Crystal	Symmetry	System	Method	Lattice thermal conductivity [W/mK]	Monoisotopic lattice thermal conductivity [W/mK]	Lattice thermal conductivity including grain-boundary scattering (100 nm grains) [W/mK]	Thermal diffusivity of the lattice [mm²/s]	Heat capacity at constant volume (Cv) [MJ/(m³ K)]	Anharmonic linewidth/frequency (heat-capacity-weighted, %)
BeBr2 (beryllium dibromide)	Ibam, No. 72	T = 600 K	r2SCAN+rVV10	1.2	1.2	1.1	0.80	1.52	7.1